Calculated properties

Sr$_2$MgSi$_2$O$_7$ [P2$_1$/c, #14] by r²SCAN → E_above_hull 23 meV/atom, atomisation energy per atom 6.10 eV per atom, ρ$_{calc}$ 3.76 g/cm³